crystal & system & method & remark & result \\
\hline
Fe ad-cluster of 2 atoms on Ag(111) & energetically preferred flat adsorption geometry & r²SCAN+rVV10 & - & r_min(Fe-Fe) within the cluster 2.20 Å; closest contact with a surface Ag atom 2.59 Å; Σq_Bader over the cluster atoms 0.52 e; Hirshfeld-partitioned net spin moment on the supported cluster 6.8 μ_B; cluster–support adhesion energy, E_adh (gas-phase cluster fixed in the adsorbed geometry as reference, positive for binding) 3.51 eV \\
6-atom Fe nanocluster on bare Si-Co-Si-terminated CoSi₂(111) & energetically preferred flat adsorption geometry & r²SCAN+rVV10 & the flat form isn't level & r_min(Fe-Fe) within the cluster 2.41 Å; closest contact with a surface Si atom 2.26 Å; Σq_Bader over the cluster atoms 0.65 e; Hirshfeld-partitioned net spin moment on the supported cluster 14.9 μ_B; cluster–support adhesion energy, E_adh (gas-phase cluster fixed in the adsorbed geometry as reference, positive for binding) 20.16 eV \\